| compound | lab value | method | remark | result |
|---|---|---|---|---|
| hexagonal MgTe (10-10)/cubic BaF2 (111) interface | - | r2SCAN+rVV10 with HSE06 band edges | - | Ev(MgTe) - Ev(BaF2) 4.11 eV; Ec(MgTe) - Ec(BaF2) -1.61 eV |
| P42/nmc ZrO2(001) on I4/mmm Ba2SnO4(001) | - | r2SCAN+rVV10 with HSE06 band edges | - | Ev(ZrO2) - Ev(Ba2SnO4) -1.10 eV; Ec(ZrO2) - Ec(Ba2SnO4) 0.170 eV |
| cubic VFeSb (110)/cubic Ge (110) interface, coincidence cell 2 | - | r2SCAN+rVV10 with HSE06 band edges | - | Ev(VFeSb) - Ev(Ge) -0.680 eV; Ec(VFeSb) - Ec(Ge) 0.0942 eV |
| rhombohedral In6WO12 (12-3-1)/rhombohedral CaCO3 (21-34) interface | - | r2SCAN+rVV10 with HSE06 band edges | - | Ev(In6WO12) - Ev(CaCO3) 0.0434 eV; Ec(In6WO12) - Ec(CaCO3) -3.37 eV |
| cubic SrF2 (110)/hexagonal MoSe2 (0001) interface | - | r2SCAN+rVV10 with HSE06 band edges | - | Ev(SrF2) - Ev(MoSe2) -3.30 eV; Ec(SrF2) - Ec(MoSe2) 4.37 eV |
| orthorhombic Cu2ZnSiS4 (110)/cubic KCl (100) interface | - | r2SCAN+rVV10 with HSE06 band edges | - | Ev(Cu2ZnSiS4) - Ev(KCl) 2.69 eV; Ec(Cu2ZnSiS4) - Ec(KCl) -1.20 eV |
| F-43m BN(110) on Pna21 CdP2(100) | - | r2SCAN+rVV10 with HSE06 band edges | - | Ev(BN) - Ev(CdP2) -2.58 eV; Ec(BN) - Ec(CdP2) 1.09 eV |
| I4/mmm Ba2ZrO4(110) on P21/c TaON(100) | - | r2SCAN+rVV10 with HSE06 band edges | - | Ev(Ba2ZrO4) - Ev(TaON) 0.135 eV; Ec(Ba2ZrO4) - Ec(TaON) 1.67 eV |
| R3c BiFeO3(11-20) on P4mm BaTiO3(110) | - | r2SCAN+rVV10 with HSE06 band edges | - | Ev(BiFeO3) - Ev(BaTiO3) 0.537 eV; Ec(BiFeO3) - Ec(BaTiO3) 0.633 eV |
| cubic ZnCr2O4 (100)/cubic MgAl2O4 (100) interface | - | r2SCAN+rVV10 with HSE06 band edges | - | Ev(ZnCr2O4) - Ev(MgAl2O4) 1.66 eV; Ec(ZnCr2O4) - Ec(MgAl2O4) -1.35 eV |
| orthorhombic Sr3P4 (110)/cubic InP (100) interface | - | r2SCAN+rVV10 with HSE06 band edges | - | Ev(Sr3P4) - Ev(InP) 0.0691 eV; Ec(Sr3P4) - Ec(InP) 0.188 eV |
| tetragonal RbN3 (001)/tetragonal Cu2HgSiTe4 (001) interface | - | r2SCAN+rVV10 with HSE06 band edges | - | Ev(RbN3) - Ev(Cu2HgSiTe4) -2.51 eV; Ec(RbN3) - Ec(Cu2HgSiTe4) 2.36 eV |
| rhombohedral RbTmS2 (0001)/hexagonal InN (10-10) interface | - | r2SCAN+rVV10 with HSE06 band edges | 4f levels left out | Ev(RbTmS2) - Ev(InN) 1.01 eV; Ec(RbTmS2) - Ec(InN) 3.51 eV |
| I-42d MgGeP2(110) on P63/mmc InGaO3(10-12) | - | r2SCAN+rVV10 with HSE06 band edges | - | Ev(MgGeP2) - Ev(InGaO3) 2.20 eV; Ec(MgGeP2) - Ec(InGaO3) 0.988 eV |
| cubic AlSb (110)/orthorhombic GdGaO3 (100) interface | - | r2SCAN+rVV10 with HSE06 band edges | 4f levels left out | Ev(AlSb) - Ev(GdGaO3) 3.19 eV; Ec(AlSb) - Ec(GdGaO3) -1.08 eV |
| Fm-3m ZrO2(110) on Fm-3m YN(100) | - | r2SCAN+rVV10 with HSE06 band edges | - | Ev(ZrO2) - Ev(YN) -2.32 eV; Ec(ZrO2) - Ec(YN) 1.61 eV |
| tetragonal AgGaS2 (110)/rhombohedral YOF (0001) interface | - | r2SCAN+rVV10 with HSE06 band edges | - | Ev(AgGaS2) - Ev(YOF) 2.27 eV; Ec(AgGaS2) - Ec(YOF) -2.12 eV |
| rhombohedral RbTbS2 (0001)/hexagonal MoTe2 (0001) interface | - | r2SCAN+rVV10 with HSE06 band edges | 4f levels left out | Ev(RbTbS2) - Ev(MoTe2) 0.721 eV; Ec(RbTbS2) - Ec(MoTe2) 2.64 eV |
| SiC (110) (F-43m)/cubic C (110) interface | C on SiC (4H): Schottky barrier for holes 2.7 eV (graphite multilayer contact, solid state graphitization), Schottky barrier for electrons 0.91 eV (monolayer graphene contact, CVD) | r2SCAN+rVV10 with HSE06 band edges | - | Ev(SiC) - Ev(C) -0.254 eV; Ec(SiC) - Ec(C) -3.33 eV |
| hexagonal ZnO (10-10)/tetragonal SrAu2O4 (100) interface | - | r2SCAN+rVV10 with HSE06 band edges | - | Ev(ZnO) - Ev(SrAu2O4) 0.0482 eV; Ec(ZnO) - Ec(SrAu2O4) -0.559 eV |
| cubic FeS2 (100)/tetragonal Cu2ZnSnS4 (100) interface | - | r2SCAN+rVV10 with HSE06 band edges | - | Ev(FeS2) - Ev(Cu2ZnSnS4) -0.934 eV; Ec(FeS2) - Ec(Cu2ZnSnS4) -0.0243 eV |
| P4/nmm SnO(001) on C2/m As2Te3(001) | - | r2SCAN+rVV10 with HSE06 band edges | - | Ev(SnO) - Ev(As2Te3) 0.302 eV; Ec(SnO) - Ec(As2Te3) -0.121 eV |
| cubic ZnS (110)/cubic Si (110) interface | the interface of Si with ZnS: valence band offset 1.7 eV (in size, (001) face, Si(001) substrate) | r2SCAN+rVV10 with HSE06 band edges | - | Ev(ZnS) - Ev(Si) -1.61 eV; Ec(ZnS) - Ec(Si) 0.676 eV |
| cubic CdTe (110)/trigonal ZrSe2 (0001) interface | - | r2SCAN+rVV10 with HSE06 band edges | - | Ev(CdTe) - Ev(ZrSe2) 0.374 eV; Ec(CdTe) - Ec(ZrSe2) 0.819 eV |
| cubic Sc2O3 (100)/monoclinic HfZrO4 (001) [ferroelectric hafnia (100)] interface | - | r2SCAN+rVV10 with HSE06 band edges | - | Ev(Sc2O3) - Ev(HfZrO4) 0.444 eV; Ec(Sc2O3) - Ec(HfZrO4) 0.410 eV |
| P212121 KAs(001) on P4mm BaTiO3(100) | - | r2SCAN+rVV10 with HSE06 band edges | - | Ev(KAs) - Ev(BaTiO3) 3.12 eV; Ec(KAs) - Ec(BaTiO3) 1.18 eV |
| trigonal BaMg2P2 (0001)/monoclinic MgGeO3 (110) interface | - | r2SCAN+rVV10 with HSE06 band edges | - | Ev(BaMg2P2) - Ev(MgGeO3) 3.53 eV; Ec(BaMg2P2) - Ec(MgGeO3) 0.704 eV |
| cubic C (110)/orthorhombic ZrO2 (100) interface, coincidence cell 4 | - | r2SCAN+rVV10 with HSE06 band edges | - | Ev(C) - Ev(ZrO2) 2.22 eV; Ec(C) - Ec(ZrO2) 2.02 eV |
| orthorhombic TlF (001)/cubic InP (110) interface | - | r2SCAN+rVV10 with HSE06 band edges | - | Ev(TlF) - Ev(InP) -1.80 eV; Ec(TlF) - Ec(InP) 0.311 eV |
| orthorhombic ZrO2 (110)/cubic Sc2O3 (110) interface | - | r2SCAN+rVV10 with HSE06 band edges | - | Ev(ZrO2) - Ev(Sc2O3) 0.283 eV; Ec(ZrO2) - Ec(Sc2O3) 0.0988 eV |
| cubic MgSe (100)/cubic NaH (100) interface | - | r2SCAN+rVV10 with HSE06 band edges | - | Ev(MgSe) - Ev(NaH) 0.458 eV; Ec(MgSe) - Ec(NaH) -1.90 eV |
| orthorhombic AlInN2 (100) [wurtzite (11-20)]/orthorhombic Ag2SeO4 (001) interface | - | r2SCAN+rVV10 with HSE06 band edges | - | Ev(AlInN2) - Ev(Ag2SeO4) 0.218 eV; Ec(AlInN2) - Ec(Ag2SeO4) 0.699 eV |